First-principles data

Rh on In's site in bixbyite In2O3 (Ia-3) (charge +2, spin 1, on the In site with 6 O at a mean 2.18 Å, about Ci symmetry, nucleus: In with 6 O at 2.10 to 2.45 Å, 3.39 Å from the atom with the most spin, mean of 2 alike) was studied in r2SCAN on HSE06 geometries (remark: the isotropic part lacks core polarization), where its isotropic ¹¹⁵In hyperfine coupling a equals 3.52 MHz and its axial ¹¹⁵In hyperfine coupling b (A∥ = a + 2b) equals 3.17 MHz.